First-principles data

crystal; space group; method; stiffness matrix element C16 [GPa]
MgIr4B4; P42/n; DFT-r2SCAN; 11.6